1. alpha-cristobalite SiO2 (101) surface carrying 4.9 × 10¹⁴ single silanols/cm², band of the C-H stretch of CH3 bonded to C (mixed with the antisymmetric C-H stretch of CH2 bonded to C and Zn; one mode per cell) at the reacting site after the step Hf-O-H* + ZnEt2 → Hf-O-ZnEt* + C2H6 (earlier: HfCl4 binds at O-H and loses Cl as HCl, then H2O replaces the grafted group's Cl with OH, releasing HCl (three times)), lateral cell size 1.6 nm²: DFT (PBEsol) (remark: not checked against measurements; another conformer than in r2SCAN+rVV10; the product may have lower forms) IR intensity per cell with the field normal to the surface 15 km/mol